DFT results

| compound | symmetry | method | remark | tellurium release energy referenced to solid Te [eV per Te atom] |
|---|---|---|---|---|
| BaCa4Te5 | I4/mmm | r2SCAN+rVV10 | the crystal is unstable | 3.72 |